Relaxed structures from a DFT study of Fe on Zn's site at the perfect screw dislocation in ZnSe (F-43m)

They can include metastable forms and reference structures, such as a clean host or a free molecule. Learned potentials proposed many of the starting structures, and made any amorphous part.

The defect in the dipole's cell (FeSe288Zn287, net moment 4 μB), relaxed in r2SCAN:
576
Lattice="21.2817 -19.6264 2.0022 20.5827 19.6264 -2.0039 0 0 16.0278" pbc="T T T"
Zn 30.057 10.234 -0.954
Se 13.79 9.34 -0.819
Zn 13.806 6.886 -0.697
Se 27.722 9.468 -0.741
Zn 16.106 10.158 -0.654
Se 16.103 12.608 -0.661
Se 20.757 9.394 -0.564
Zn 23.064 10.238 -0.588
Zn 25.374 13.525 -0.623
Se 18.458 6.092 -0.524
Se 25.412 6.187 -0.54
Zn 20.761 6.941 -0.488
Se 23.063 12.692 -0.543
Zn 18.407 13.447 -0.542
Zn 25.417 3.744 -0.361
Se 18.39 15.897 -0.405
Zn 20.685 16.746 -0.364
Se 23.136 2.876 -0.275
Zn 18.482 3.64 -0.339
Se 20.605 19.195 -0.096
Se 20.953 -0.432 0.06
Se 27.821 -0.377 0.145
Zn 16.344 0.346 0.057
Zn 23.228 0.436 0.055
Se 14.083 -0.512 0.159
Zn 21.034 -2.88 0.326
Se 5.661 2.921 0.31
Se 25.706 -3.643 0.425
Zn 35.912 3.58 0.443
Zn 14.106 -2.931 0.539
Zn 28.035 -2.854 0.532
Zn 7.931 3.8 0.585
Se 33.611 2.717 0.655
Se 7.964 6.227 0.714
Se 30.394 -6.941 0.797
Zn 11.803 -6.17 0.911
Se 11.799 -3.732 0.937
Zn 31.243 6.938 0.909
Zn 32.728 -6.172 1.045
Se 32.723 -3.734 0.996
Se 10.296 9.396 0.951
Se 31.227 9.393 1.013
Zn 10.311 6.941 1.056
Se 9.467 -6.938 1.163
Zn 12.626 10.179 1.155
Se 12.678 2.726 1.315
Se 14.968 6.05 1.34
Se 28.895 6.226 1.252
Zn 26.551 10.276 1.283
Zn 14.932 13.438 1.325
Zn 7.102 -2.854 1.43
Fe 35.02 -2.923 1.425
Zn 28.862 3.799 1.382
Se 17.275 9.347 1.364
Se 24.24 9.442 1.408
Zn 19.582 10.191 1.435
Se 26.554 12.729 1.356
Se 4.774 -3.643 1.54
Zn 14.98 3.584 1.525
Se 21.938 6.141 1.526
Zn 17.277 6.891 1.458
Zn 24.238 6.991 1.464
Se 19.58 12.644 1.46
Zn 21.885 13.487 1.473
Se 21.864 15.941 1.619
Se 19.671 2.832 1.697
Se 26.593 2.921 1.656
Zn 21.959 3.692 1.707
Se 35.022 -0.504 1.843
Se 6.891 -0.377 1.819
Zn 2.297 0.436 1.91
Zn 37.285 0.355 1.919
Zn 19.788 0.391 2.037
Se 17.514 -0.473 2.083
Se 24.394 -0.395 2.091
Zn 12.788 0.288 2.067
Zn 26.649 0.499 2.099
Zn 8.995 0.635 2.247
Se 20.02 -16.796 2.273
Zn 22.309 -15.935 2.262
Zn 4.485 3.745 2.326
Se 22.287 -13.486 2.443
Se 22.213 -3.686 2.35
Zn 17.566 -2.918 2.363
Zn 24.515 -2.847 2.395
Se 37.125 2.787 2.395
Zn 17.626 -12.736 2.511
Zn 24.587 -12.635 2.504
Zn 19.931 -9.437 2.533
Se 19.929 -6.983 2.509
Zn 22.234 -6.139 2.496
Se 15.275 -3.763 2.534
Se 15.317 -13.579 2.63
Se 17.624 -10.281 2.605
Se 24.589 -10.185 2.56
Se 26.905 -6.897 2.611
Zn 15.283 -6.206 2.636
Se 29.246 -3.629 2.591
Se 9.142 3.008 2.612
Zn 26.901 -9.349 2.684
Se 31.717 -0.449 2.748
Zn 12.975 -9.454 2.811
Zn 29.234 -6.093 2.764
Zn 32.457 3.627 2.753
Se 12.967 -7.007 2.884
Se 32.41 6.087 2.866
Zn 10.65 -2.852 2.969
Zn 31.593 -2.849 2.993
Se 33.9 -6.998 3.08
Se 11.478 6.089 3.107
Zn 30.057 10.234 3.053
Zn 8.301 -6.094 3.205
Se 10.779 -0.452 3.225
Zn 11.524 3.63 3.222
Se 13.79 9.343 3.187
Zn 13.806 6.888 3.309
Zn 27.716 7.025 3.276
Se 27.723 9.468 3.266
Zn 16.105 10.164 3.349
Se 16.101 12.616 3.34
Se 36.218 -3.739 3.437
Se 8.306 -3.631 3.375
Se 30.074 3.006 3.36
Se 20.758 9.394 3.443
Zn 23.064 10.238 3.419
Zn 25.374 13.525 3.384
Se 18.458 6.093 3.483
Se 25.412 6.187 3.467
Zn 20.761 6.941 3.518
Se 23.063 12.692 3.464
Zn 18.408 13.449 3.464
Zn 38.51 -2.916 3.618
Zn 3.584 -2.846 3.577
Se 16.189 2.78 3.582
Zn 25.417 3.744 3.646
Se 18.397 15.898 3.607
Zn 20.691 16.748 3.646
Zn 29.926 0.632 3.718
Se 23.136 2.876 3.732
Zn 18.482 3.64 3.668
Se 38.453 -0.469 3.897
Se 3.463 -0.394 3.881
Zn 33.72 0.3 3.918
Zn 40.725 0.394 3.938
Zn 5.719 0.5 3.872
Se 20.607 19.196 3.912
Se 20.954 -0.432 4.067
Zn 16.345 0.346 4.064
Zn 23.228 0.436 4.062
Se 23.486 -16.75 4.243
Se 14.083 -0.512 4.165
Se 27.822 -0.378 4.151
Zn 18.835 -15.983 4.309
Zn 21.034 -2.88 4.333
Se 5.661 2.921 4.317
Se 18.739 -3.729 4.377
Se 25.709 -3.643 4.43
Se 18.809 -13.531 4.493
Se 25.762 -13.439 4.508
Zn 21.112 -12.684 4.457
Se 21.107 -10.232 4.532
Se 23.413 -6.934 4.511
Zn 18.757 -6.179 4.511
Zn 14.106 -2.931 4.546
Zn 28.039 -2.854 4.536
Zn 35.913 3.586 4.452
Zn 16.455 -9.469 4.623
Zn 23.414 -9.387 4.557
Se 16.452 -7.019 4.629
Zn 25.724 -6.101 4.591
Zn 7.931 3.8 4.591
Zn 14.155 -12.742 4.666
Zn 28.066 -12.601 4.699
Se 28.073 -10.157 4.708
Se 33.609 2.732 4.664
Se 7.964 6.227 4.721
Se 14.139 -10.287 4.786
Se 30.401 -6.935 4.806
Zn 30.408 -9.39 4.921
Zn 11.803 -6.17 4.918
Se 11.799 -3.732 4.944
Zn 31.243 6.938 4.916
Se 32.738 -3.728 5.027
Se 10.295 9.395 4.958
Se 31.227 9.393 5.02
Zn 32.737 -6.166 5.056
Zn 10.311 6.94 5.063
Se 9.467 -6.937 5.17
Zn 12.625 10.175 5.163
Se 12.678 2.726 5.321
Se 14.968 6.051 5.346
Se 28.895 6.226 5.259
Zn 26.551 10.277 5.29
Zn 14.934 13.423 5.337
Zn 7.103 -2.854 5.437
Zn 35.045 -2.927 5.438
Zn 28.862 3.798 5.388
Se 17.274 9.349 5.367
Se 24.24 9.442 5.415
Zn 19.581 10.19 5.442
Se 26.554 12.729 5.364
Se 4.774 -3.643 5.547
Zn 14.98 3.584 5.531
Se 21.938 6.141 5.532
Zn 17.277 6.893 5.463
Zn 24.238 6.991 5.471
Se 19.58 12.644 5.466
Zn 21.885 13.487 5.48
Se 21.866 15.94 5.629
Se 19.671 2.831 5.703
Se 26.593 2.921 5.662
Zn 21.959 3.692 5.714
Se 35.015 -0.509 5.824
Se 6.891 -0.377 5.826
Zn 37.277 0.347 5.921
Zn 2.299 0.437 5.918
Zn 19.788 0.391 6.044
Se 17.515 -0.473 6.09
Se 24.394 -0.395 6.098
Zn 12.788 0.288 6.073
Zn 26.65 0.499 6.105
Se 20.023 -16.792 6.281
Zn 22.311 -15.933 6.269
Zn 8.995 0.634 6.254
Zn 4.486 3.745 6.333
Se 22.288 -13.484 6.45
Se 22.214 -3.685 6.357
Zn 17.566 -2.918 6.37
Zn 24.517 -2.847 6.4
Se 37.123 2.782 6.4
Zn 17.628 -12.734 6.518
Zn 24.588 -12.634 6.511
Zn 19.931 -9.436 6.54
Se 19.929 -6.982 6.516
Zn 22.234 -6.139 6.502
Se 15.274 -3.763 6.541
Se 15.318 -13.574 6.638
Se 17.624 -10.279 6.612
Se 24.59 -10.184 6.567
Se 26.905 -6.897 6.618
Zn 15.283 -6.205 6.643
Se 29.24 -3.63 6.599
Se 9.141 3.008 6.619
Zn 26.902 -9.349 6.691
Zn 12.975 -9.454 6.818
Zn 29.234 -6.093 6.771
Se 31.713 -0.451 6.757
Zn 32.455 3.631 6.763
Se 12.967 -7.006 6.891
Se 32.409 6.09 6.874
Zn 10.65 -2.852 6.976
Zn 31.584 -2.85 7.002
Se 33.9 -7.004 7.09
Se 11.477 6.088 7.114
Zn 30.057 10.234 7.06
Zn 8.301 -6.094 7.212
Se 10.779 -0.452 7.232
Zn 11.524 3.629 7.229
Se 13.79 9.34 7.195
Zn 13.806 6.885 7.316
Zn 27.716 7.024 7.283
Se 27.723 9.468 7.273
Se 36.21 -3.762 7.448
Se 8.306 -3.63 7.383
Se 30.073 3.008 7.368
Se 20.757 9.394 7.45
Zn 16.106 10.157 7.358
Zn 23.064 10.238 7.426
Se 16.103 12.607 7.35
Zn 25.374 13.525 7.391
Se 18.458 6.092 7.488
Se 25.412 6.187 7.474
Zn 20.76 6.941 7.525
Se 23.062 12.692 7.471
Zn 18.407 13.447 7.472
Zn 38.501 -2.917 7.62
Zn 3.585 -2.846 7.585
Se 16.189 2.78 7.588
Se 18.391 15.897 7.611
Zn 29.926 0.634 7.73
Se 23.136 2.876 7.739
Zn 18.481 3.64 7.674
Zn 25.417 3.744 7.653
Zn 20.685 16.746 7.652
Se 38.448 -0.472 7.901
Se 3.463 -0.395 7.889
Zn 33.72 0.287 7.921
Zn 40.721 0.391 7.944
Zn 5.719 0.5 7.88
Se 20.604 19.194 7.918
Se 20.953 -0.432 8.074
Zn 16.345 0.346 8.071
Zn 23.228 0.436 8.069
Se 14.083 -0.512 8.172
Se 27.821 -0.377 8.158
Se 23.487 -16.749 8.251
Zn 18.832 -15.985 8.316
Zn 21.034 -2.88 8.339
Se 5.661 2.921 8.324
Se 18.739 -3.729 8.384
Se 25.706 -3.643 8.437
Se 18.809 -13.533 8.5
Se 25.762 -13.439 8.515
Zn 21.111 -12.685 8.464
Se 21.107 -10.232 8.539
Se 23.412 -6.934 8.518
Zn 18.757 -6.179 8.518
Zn 28.035 -2.854 8.544
Zn 35.912 3.584 8.457
Zn 16.456 -9.468 8.63
Zn 23.414 -9.388 8.563
Se 16.452 -7.018 8.636
Zn 25.724 -6.101 8.597
Zn 14.106 -2.931 8.553
Zn 7.931 3.799 8.599
Zn 14.155 -12.74 8.674
Zn 28.066 -12.601 8.706
Se 28.072 -10.158 8.715
Se 33.61 2.726 8.668
Se 7.963 6.226 8.728
Se 14.139 -10.286 8.794
Se 30.399 -6.936 8.813
Zn 30.407 -9.391 8.928
Zn 11.803 -6.17 8.925
Zn 31.243 6.939 8.925
Se 11.8 -3.732 8.951
Se 32.732 -3.731 9.035
Se 10.294 9.393 8.965
Se 31.227 9.393 9.028
Zn 32.736 -6.168 9.064
Zn 10.31 6.939 9.07
Se 9.467 -6.937 9.177
Zn 12.625 10.172 9.17
Se 12.677 2.725 9.328
Se 28.895 6.226 9.266
Zn 26.551 10.276 9.297
Zn 14.933 13.418 9.343
Zn 7.102 -2.854 9.445
Zn 35.037 -2.93 9.44
Zn 28.862 3.799 9.396
Se 14.968 6.049 9.353
Se 17.275 9.344 9.375
Se 24.24 9.441 9.422
Zn 19.581 10.19 9.449
Se 26.554 12.728 9.37
Zn 14.98 3.582 9.538
Se 21.937 6.141 9.539
Zn 17.277 6.889 9.471
Zn 24.238 6.991 9.478
Se 19.579 12.643 9.474
Zn 21.884 13.487 9.487
Se 4.773 -3.643 9.556
Se 21.86 15.94 9.636
Se 19.67 2.832 9.71
Se 26.592 2.921 9.669
Zn 21.959 3.692 9.721
Se 35.015 -0.512 9.829
Se 6.89 -0.378 9.834
Zn 37.276 0.345 9.927
Zn 2.296 0.436 9.925
Se 17.515 -0.473 10.097
Se 24.393 -0.395 10.105
Zn 12.788 0.287 10.08
Zn 19.788 0.391 10.051
Zn 26.649 0.5 10.112
Se 20.021 -16.794 10.287
Zn 22.31 -15.934 10.275
Zn 8.994 0.633 10.262
Zn 4.484 3.744 10.34
Se 22.212 -3.686 10.363
Zn 17.567 -2.918 10.377
Zn 24.514 -2.846 10.406
Se 37.122 2.78 10.406
Se 22.287 -13.485 10.457
Zn 17.627 -12.735 10.525
Zn 24.587 -12.635 10.518
Zn 19.931 -9.436 10.547
Se 19.929 -6.983 10.523
Zn 22.233 -6.14 10.509
Se 15.275 -3.763 10.548
Se 15.318 -13.576 10.644
Se 17.624 -10.28 10.619
Se 24.589 -10.185 10.574
Se 26.903 -6.898 10.624
Zn 15.283 -6.205 10.65
Se 29.236 -3.63 10.606
Se 9.141 3.007 10.627
Zn 26.901 -9.35 10.698
Zn 12.975 -9.454 10.825
Zn 29.232 -6.093 10.778
Se 31.714 -0.452 10.765
Zn 32.457 3.626 10.768
Se 12.967 -7.006 10.898
Se 32.41 6.086 10.881
Zn 10.65 -2.852 10.983
Zn 31.581 -2.852 11.01
Se 33.899 -7.007 11.098
Se 11.477 6.086 11.121
Zn 30.057 10.234 11.068
Zn 8.301 -6.094 11.219
Se 10.779 -0.453 11.239
Zn 11.524 3.627 11.236
Se 13.789 9.337 11.202
Zn 13.805 6.883 11.323
Zn 27.715 7.024 11.29
Se 27.722 9.468 11.28
Se 36.207 -3.766 11.449
Se 8.306 -3.631 11.389
Se 30.073 3.007 11.374
Zn 16.106 10.151 11.364
Zn 23.064 10.237 11.432
Se 16.104 12.6 11.354
Zn 25.374 13.524 11.398
Se 18.458 6.092 11.497
Se 25.412 6.187 11.481
Zn 20.76 6.941 11.532
Se 20.757 9.393 11.457
Se 23.063 12.691 11.478
Zn 18.406 13.445 11.479
Zn 38.497 -2.919 11.626
Zn 3.581 -2.847 11.593
Se 16.189 2.78 11.596
Se 18.381 15.896 11.621
Zn 29.926 0.633 11.739
Se 23.135 2.876 11.746
Zn 18.481 3.639 11.682
Zn 25.417 3.744 11.66
Zn 20.678 16.745 11.66
Se 38.445 -0.474 11.908
Se 3.461 -0.396 11.896
Zn 33.72 0.283 11.933
Zn 5.717 0.499 11.887
Se 20.602 19.193 11.926
Zn 40.719 0.39 11.951
Se 20.953 -0.432 12.081
Zn 16.345 0.345 12.078
Zn 23.228 0.436 12.076
Se 14.083 -0.512 12.179
Se 27.821 -0.377 12.165
Se 23.485 -16.75 12.258
Zn 18.831 -15.987 12.322
Zn 21.034 -2.88 12.347
Se 5.66 2.92 12.331
Se 18.739 -3.73 12.391
Se 25.701 -3.644 12.443
Se 18.808 -13.534 12.507
Se 25.761 -13.44 12.522
Zn 21.11 -12.686 12.471
Se 21.106 -10.233 12.546
Se 23.411 -6.935 12.525
Zn 18.757 -6.18 12.525
Zn 28.028 -2.854 12.548
Zn 35.912 3.582 12.463
Zn 16.455 -9.469 12.637
Zn 23.413 -9.389 12.57
Se 16.452 -7.019 12.643
Zn 25.722 -6.102 12.604
Zn 14.106 -2.931 12.56
Zn 7.929 3.798 12.606
Zn 14.155 -12.742 12.681
Zn 28.065 -12.602 12.713
Se 28.071 -10.159 12.722
Se 33.611 2.723 12.675
Se 7.962 6.225 12.735
Se 14.139 -10.287 12.801
Se 30.398 -6.938 12.819
Zn 30.406 -9.393 12.934
Zn 11.803 -6.17 12.932
Zn 31.243 6.937 12.932
Se 11.8 -3.733 12.958
Se 32.729 -3.733 13.041
Se 10.293 9.391 12.972
Se 31.227 9.392 13.035
Zn 32.734 -6.17 13.071
Zn 10.31 6.937 13.077
Se 9.467 -6.938 13.184
Zn 12.624 10.169 13.177
Se 12.677 2.725 13.336
Se 28.895 6.226 13.273
Zn 26.551 10.276 13.304
Zn 14.935 13.408 13.345
Zn 35.037 -2.938 13.443
Zn 28.863 3.799 13.402
Se 14.968 6.049 13.361
Se 17.274 9.346 13.385
Se 24.24 9.441 13.429
Se 26.554 12.728 13.377
Zn 7.102 -2.854 13.451
Zn 14.98 3.583 13.546
Se 21.937 6.141 13.546
Zn 17.277 6.89 13.479
Zn 24.238 6.991 13.485
Zn 19.581 10.189 13.456
Se 19.58 12.643 13.481
Zn 21.884 13.486 13.494
Se 4.774 -3.644 13.561
Se 21.863 15.94 13.64
Se 19.671 2.831 13.718
Se 26.593 2.921 13.677
Zn 21.959 3.692 13.728
Se 35.015 -0.519 13.841
Se 6.89 -0.377 13.84
Zn 37.275 0.343 13.935
Zn 2.294 0.435 13.932
Se 17.514 -0.473 14.104
Se 24.394 -0.395 14.112
Zn 12.788 0.287 14.087
Zn 19.788 0.391 14.058
Zn 26.649 0.499 14.12
Se 20.02 -16.795 14.294
Zn 22.309 -15.935 14.282
Zn 8.995 0.634 14.269
Zn 4.484 3.744 14.347
Se 22.212 -3.686 14.371
Zn 17.566 -2.918 14.384
Zn 24.515 -2.847 14.416
Se 37.121 2.778 14.413
Se 22.287 -13.486 14.464
Zn 17.627 -12.736 14.532
Zn 24.587 -12.636 14.525
Se 19.929 -6.983 14.53
Zn 22.234 -6.14 14.517
Se 17.624 -10.281 14.626
Se 24.588 -10.186 14.581
Zn 19.931 -9.437 14.554
Se 26.901 -6.899 14.631
Se 15.275 -3.763 14.555
Se 29.226 -3.633 14.609
Se 9.141 3.007 14.634
Se 15.318 -13.578 14.651
Zn 26.899 -9.351 14.705
Zn 15.283 -6.206 14.657
Zn 12.975 -9.455 14.832
Zn 29.229 -6.096 14.783
Se 31.712 -0.452 14.77
Zn 32.459 3.623 14.775
Se 12.967 -7.007 14.905
Se 32.41 6.084 14.888
Zn 10.65 -2.852 14.99
Zn 31.564 -2.853 15.007
Se 33.897 -7.011 15.103
Se 11.477 6.088 15.128
Zn 8.301 -6.094 15.226
Se 10.779 -0.453 15.246
Zn 11.524 3.628 15.243
Zn 27.715 7.024 15.297
Se 8.306 -3.631 15.396
Se 30.074 3.008 15.382
Se 36.191 -3.781 15.459
Zn 38.484 -2.922 15.638
Zn 3.583 -2.847 15.598
Se 16.189 2.78 15.603
Zn 29.925 0.635 15.743
Se 38.441 -0.476 15.917
Se 3.462 -0.395 15.902
Zn 33.719 0.273 15.944
Zn 5.718 0.5 15.893
Zn 40.716 0.387 15.958
Se 23.484 -16.751 16.264
Zn 18.831 -15.988 16.33
Se 18.739 -3.73 16.398
Se 18.807 -13.535 16.514
Se 25.761 -13.44 16.529
Zn 21.11 -12.686 16.478
Se 23.412 -6.935 16.533
Zn 18.757 -6.18 16.532
Se 21.106 -10.233 16.553
Zn 16.455 -9.469 16.644
Zn 23.413 -9.389 16.578
Se 16.452 -7.019 16.65
Zn 25.723 -6.101 16.612
Zn 14.155 -12.742 16.688
Zn 28.064 -12.603 16.72
Se 28.07 -10.16 16.729
Se 14.139 -10.288 16.807
Zn 30.405 -9.395 16.941
